Computed values

TlNiRhCl6 (space group P-31m) was studied in rev-vdW-DF2, where its formation enthalpy equals -0.79 eV/atom.
Co2In3 (space group P-3m1) was studied in DFT (PBEsol), where its formation enthalpy equals 0.02 eV/atom.
Within DFT (PBEsol), LaAu2Hg2 (space group I4/mmm) is found to have a formation enthalpy of -0.48 eV/atom.
Cr2Ru3Sn (space group P4/mmm) was studied in r2SCAN meta-GGA (remark: doubtful: it includes the strain energy of another functional's geometry), where its formation enthalpy equals 0.16 eV/atom.
Within MS-B86bl, In2NbBr6 (space group C2/m) (remark: doubtful: it includes the strain energy of another functional's geometry) is found to have a formation enthalpy of -0.69 eV/atom.
Within r2SCAN meta-GGA, CdBe4S3Te2 (space group Imm2) is found to have a formation enthalpy of -0.74 eV/atom.
Within SevenNet-0 (machine-learned potential), SnFe3 (space group Pm-3m) is found to have a formation enthalpy of -0.01 eV/atom.
Within r2SCAN meta-GGA, In5P4Sb (space group R3m) is found to have a formation enthalpy of -0.30 eV/atom.